DFT results

Task: estimate the r2SCAN+D4 result for RbLiZnO2 [C2/m].
Answer: direction-averaged hole mass mh (harmonic mean) 1.533 m_0

Task: estimate the OFR2 result for triclinic Cs2AlGaC4O12 [#2] (remark: doubtful).
Answer: direction-averaged hole mass mh (harmonic mean) 5.052 m_0

Task: estimate the DFT (PBEsol) result for cubic NaTl2AlF6 [#225].
Answer: direction-averaged hole mass mh (harmonic mean) 1.053 m_0, Hill-averaged shear modulus GH 20.24 GPa, VRH-averaged elastic modulus E 53.55 GPa, elastic stiffness constant C11 77.76 GPa and elastic stiffness constant C12 36.71 GPa

Task: estimate the DFT (PBEsol) result for monoclinic TaNb3N4O4 [#5].
Answer: direction-averaged hole mass mh (harmonic mean) 0.491 m_0, Hill-averaged shear modulus GH 64.48 GPa, VRH-averaged elastic modulus E 174.6 GPa, max. Γ phonon freq. (computed cell) 894.8 cm^-1, energy of mixing ΔE_mix (reference states: TaNO and NbNO, both in space group I41md) 0.143 meV/atom and polycrystalline Poisson's ratio ν (Hill average) 0.354

Q: What does WC give for monoclinic Be2Zn3SSe4 [#8]?
A: The direction-averaged hole mass mh (harmonic mean) is 0.339 m_0.

Task: estimate the TASK result for Ba2HgPSb [P21/m].
Answer: direction-averaged hole mass mh (harmonic mean) 0.201 m_0

Q: What does HSE06 hybrid DFT give for trigonal Fr3HF2 [#164]?
A: The direction-averaged hole mass mh (harmonic mean) is 6.981 m_0.

Q: What does DFT (PBEsol) give for monoclinic ScIn2AlN4 [#6]?
A: The direction-averaged hole mass mh (harmonic mean) is 0.476 m_0, the Hill-averaged shear modulus GH is 58.27 GPa, the VRH-averaged elastic modulus E is 154.9 GPa, the polycrystalline Poisson's ratio ν (Hill average) is 0.329, the polycrystalline P-wave velocity is 6.516 km/s and the S-wave velocity of the polycrystalline material is 3.290 km/s.

Task: estimate the r2SCAN+D3(BJ)-ATM result for CdI2 [R-3m].
Answer: direction-averaged hole mass mh (harmonic mean) 0.959 m_0

Q: What does HISS give for orthorhombic ScSeCl [#59] (remark: doubtful)?
A: The direction-averaged hole mass mh (harmonic mean) is 0.557 m_0.

Q: What does DFT-LDA give for monoclinic ordered ZrS1.5Se0.5 [#12]?
A: The direction-averaged hole mass mh (harmonic mean) is 0.275 m_0.

Task: estimate the rVV10 result for orthorhombic Rb2PdBrCl2I [#38] (remark: doubtful).
Answer: direction-averaged hole mass mh (harmonic mean) 1.959 m_0